DFT results

## solid Zr(acac)3(OiPr), molecular crystal, space group Pna21, 4 formula units per primitive cell
PBE0-D4//rev-vdW-DF2 results
remark: the same calculation in rev-vdW-DF2 missed its lab check on differences between like compounds
static sublimation energy (no vibrations): 129.3 kJ/mol
sublimation enthalpy at 298 K (estimated as the static energy minus 2RT): 124.3 kJ/mol
D4 dispersion part of the static sublimation energy: 148.8 kJ/mol

## solid Mo(C11H19N2)O2Cl (C11H19N2 has SMILES CC(C)(C)c1cc(C(C)(C)C)[n-]n1), molecular crystal, space group Cc, 4 formula units per primitive cell
r2SCAN-D4//rev-vdW-DF2 results
remark: the same calculation in rev-vdW-DF2 missed its lab check on differences between like compounds
static sublimation energy (no vibrations): 105.7 kJ/mol
sublimation enthalpy at 298 K (estimated as the static energy minus 2RT): 100.7 kJ/mol
D4 dispersion part of the static sublimation energy: 64.0 kJ/mol

## solid Zn(C8H16NS2)2 (C8H16NS2 has SMILES CCCN(C(=S)[S-])C(C)CC), molecular crystal, space group P21/c, 4 formula units per primitive cell, an ordered model of a disordered crystal
rev-vdW-DF2 results
remark: this method missed its lab check on differences between like compounds; this functional's sublimation energies depend on the pseudopotentials
static sublimation energy (no vibrations): 178.1 kJ/mol
sublimation enthalpy at 298 K: 174.5 kJ/mol
energy to separate the crystal into unrelaxed molecules: 185.4 kJ/mol
energy change of a free molecule on relaxing from its shape in the crystal: -7.3 kJ/mol

## solid Zn(Me)2, molecular crystal, space group P21/c, Z = 4 in the primitive cell
PBE0-D4//rev-vdW-DF2 results
remark: the same calculation in rev-vdW-DF2 missed its lab check on differences between like compounds
static sublimation energy (no vibrations): 44.4 kJ/mol
sublimation enthalpy at 298 K: 39.0 kJ/mol
D4 dispersion part of the static sublimation energy: 40.4 kJ/mol

## solid Ti(C6H6NO)2(NMe2)2 (C6H6NO has SMILES Cc1cccc([O-])n1), molecular crystal, space group P-1, Z = 2 in the primitive cell
r2SCAN+rVV10//rev-vdW-DF2 results
remark: the same calculation in rev-vdW-DF2 missed its lab check on differences between like compounds
static sublimation energy (no vibrations): 135.4 kJ/mol
sublimation enthalpy at 298 K (estimated as the static energy minus 2RT): 130.4 kJ/mol

## sublimation 1/2 Zn2(C7H12NS2)4(s) → ZnC14H24N2S4(g) (C7H12NS2 has SMILES CC1CCN(C(=S)[S-])CC1), P-1 phase, molecular solid, 1 formula unit in each primitive cell
r2SCAN+rVV10//rev-vdW-DF2 results
remark: the same calculation in rev-vdW-DF2 missed its lab check on differences between like compounds
static sublimation energy (no vibrations): 177.4 kJ/mol
sublimation enthalpy at 298 K (estimated as the static energy minus 2RT): 172.5 kJ/mol

## solid Zr(C9H18N2O)2 (C9H18N2O has SMILES CC1(C)C[N-]CCOCC[N-]C1), molecular crystal, space group P21/c, Z = 4 in the primitive cell
r2SCAN+rVV10//rev-vdW-DF2 results
remark: the same calculation in rev-vdW-DF2 missed its lab check on differences between like compounds
static sublimation energy (no vibrations): 152.8 kJ/mol
sublimation enthalpy at 298 K (estimated as the static energy minus 2RT): 147.9 kJ/mol

## sublimation Al2(C7H16NO2)2(Me)4(s) → Al2(C7H16NO2)2(Me)4(g) (C7H16NO2 has SMILES COCCNCC(C)(C)[O-]), molecular crystal, space group P-1, Z = 2 in the primitive cell
PBE0-D4//rev-vdW-DF2 results
remark: the same calculation in rev-vdW-DF2 missed its lab check on differences between like compounds
static sublimation energy (no vibrations): 124.9 kJ/mol
sublimation enthalpy at 298 K (estimated as the static energy minus 2RT): 119.9 kJ/mol
D4 dispersion part of the static sublimation energy: 133.7 kJ/mol

## solid In(iPr-amd)2Cl, molecular crystal, space group C2/c, Z = 2 in the primitive cell
PBE0-D4//rev-vdW-DF2 results
remark: the same calculation in rev-vdW-DF2 missed its lab check on differences between like compounds
static sublimation energy (no vibrations): 122.7 kJ/mol
sublimation enthalpy at 298 K: 119.2 kJ/mol
D4 dispersion part of the static sublimation energy: 133.7 kJ/mol

## solid Ga(C17H32N3)(Me)2 (C17H32N3 has SMILES CCN(CC)C(=NC1CCCCC1)[N-]C1CCCCC1), hypothetical molecular crystal isostructural with its aluminum counterpart, space group C2/c, 2 formula units per primitive cell
PBE0-D4//rev-vdW-DF2 results
remark: the same calculation in rev-vdW-DF2 missed its lab check on differences between like compounds
static sublimation energy (no vibrations): 118.4 kJ/mol
sublimation enthalpy at 298 K (estimated as the static energy minus 2RT): 113.5 kJ/mol
D4 dispersion part of the static sublimation energy: 132.7 kJ/mol

## solid Pd(C12H28NP2Te2)2 (C12H28NP2Te2 has SMILES CC(C)P(=[Te])(N=P([Te-])(C(C)C)C(C)C)C(C)C), molecular crystal, space group P-1, 1 formula unit per primitive cell
PBE0-D4//rev-vdW-DF2 results
remark: the same calculation in rev-vdW-DF2 missed its lab check on differences between like compounds
static sublimation energy (no vibrations): 202.8 kJ/mol
sublimation enthalpy at 298 K (estimated as the static energy minus 2RT): 197.9 kJ/mol
D4 dispersion part of the static sublimation energy: 224.7 kJ/mol

## solid Ru(C11H17)(C7H5F6) (C11H17 has SMILES CCc1c(C)c(C)[c-](C)c1C, C7H5F6 has SMILES C=C(C=C([CH2-])C(F)(F)F)C(F)(F)F), molecular crystal, P21, Z = 2 (primitive cell)
r2SCAN+rVV10//rev-vdW-DF2 results
remark: the same calculation in rev-vdW-DF2 missed its lab check on differences between like compounds
static sublimation energy (no vibrations): 124.4 kJ/mol
sublimation enthalpy at 298 K (estimated as the static energy minus 2RT): 119.4 kJ/mol

## solid Sn(C7H11N2)2 (C7H11N2 has SMILES CN(C)Cc1ccc[n-]1), molecular crystal, space group P21/c, Z = 4 in the primitive cell
rev-vdW-DF2 results
remark: this method missed its lab check on differences between like compounds; this functional's sublimation energies depend on the pseudopotentials
static sublimation energy (no vibrations): 128.1 kJ/mol
sublimation enthalpy at 298 K (estimated as the static energy minus 2RT): 123.1 kJ/mol
energy to separate the crystal into unrelaxed molecules: 132.4 kJ/mol
energy change of a free molecule on relaxing from its shape in the crystal: -4.3 kJ/mol

## solid-phase Si2Br6, C2/m phase, molecular solid, 1 formula unit in each primitive cell
r2SCAN-D4//rev-vdW-DF2 results
remark: the same calculation in rev-vdW-DF2 missed its lab check on differences between like compounds
static sublimation energy (no vibrations): 73.2 kJ/mol
sublimation enthalpy at 298 K: 68.3 kJ/mol
D4 dispersion part of the static sublimation energy: 49.3 kJ/mol

## solid Ti(C5Me5)(C6H13N2)(Me)2 (C6H13N2 has SMILES CCN=C(C)[N-]CC), molecular crystal, space group P212121, 4 formula units per primitive cell, hypothetical packing copied from the Hf analogue
r2SCAN+rVV10//rev-vdW-DF2 results
remark: the same calculation in rev-vdW-DF2 missed its lab check on differences between like compounds
static sublimation energy (no vibrations): 121.1 kJ/mol
sublimation enthalpy at 298 K (estimated as the static energy minus 2RT): 116.1 kJ/mol

## solid Cu(S2CNMe2)2, molecular crystal, space group C2/c, Z = 4 in the primitive cell
rev-vdW-DF2 results
remark: this method missed its lab check on differences between like compounds; this functional's sublimation energies depend on the pseudopotentials
static sublimation energy (no vibrations): 155.5 kJ/mol
sublimation enthalpy at 298 K: 150.5 kJ/mol
energy to separate the crystal into unrelaxed molecules: 170.6 kJ/mol
energy change of a free molecule on relaxing from its shape in the crystal: -15.2 kJ/mol